First-principles data

## Ru(cyclo[C(CHCH3)CHCHCHCHCH])(chd) adsorbed on Ru(10-11), chd: 1,3-cyclohexadiene
rev-vdW-DF2 results
nearest-neighbour distance from adsorbate Ru to surface Ru: 2.32 angstrom
d(C_ads–Ru_surf), shortest: 2.15 angstrom
longest intra-adsorbate Ru-C bond length: 2.47 angstrom
longest C–C bond in the adsorbed species: 1.54 angstrom
Ru–H bond length in the adsorbate: 1.96 angstrom
C–H bond length in the adsorbate: 1.15 angstrom